First-principles data

Within r2SCAN+rVV10, a surface Si atom (bonded to 3 N, and to Cl of the adsorbate; 0.2 Å below the adsorbate-free surface's top heavy atom; one of 2 alike) beside reacted Si2Cl6 (split into Cl4Si2 (on N and Si) and 2 × Cl (on Si)) on bare β-Si3N4(0001) (coverage 0.67 per nm²) (remark: the surface is metastable, as it has a lower form; other products may be lower) is found to have a shortest Si-N bond distance of 1.73 Å, a length of the longest silicon–nitrogen bond of 1.76 Å and a bond length between surface Si and adsorbate Cl of 2.02 Å.
Within r2SCAN+rVV10, a Si atom (bonded to 2 N and 2 C) of intact adsorbed SiMe2(NMe2)2 on bare Al(111) (coverage 0.91 per nm²) is found to have a shortest Si-N bond distance of 1.72 Å, a length of the longest silicon–nitrogen bond of 1.85 Å, a d(Si–C) of 1.86 Å and a height above the topmost non-hydrogen atom of the adsorbate-free surface of 4.0 Å.